Calculated properties

Formula  Symmetry  Theory  Result
CrMn$_2$Ru$_5$  Cm, #8  r²SCAN  chromium 3d occupation number per atom 4.9; chromium 3d band centre (filled states only, Fermi level at zero) -2.10 eV; manganese 3d occupation number per atom 5.6; manganese 3d band centre (filled states only, Fermi level at zero) -2.82 eV; ruthenium 4d occupation number per atom 7.3; ruthenium 4d band centre (filled states only, Fermi level at zero) -2.89 eV
Zn2Al5  C2/c  r²SCAN  crystallographic density D$_x$ 3.95 g cm⁻³
Mn5ZnGa4  P4/mmm  r²SCAN  d ln μ/d ln V of the magnetic moment μ 0.87; bulk modulus B 90.9 GPa
CaLaON  R3m, #160  r²SCAN  electric field gradient V$_{zz}$ at N 1.30 ×10²¹ V/m²; EFG asymmetry parameter η at the N site 0.00; magnitude of the N quadrupole coupling constant 0.644 MHz; highest NQR transition frequency for N 0.483 MHz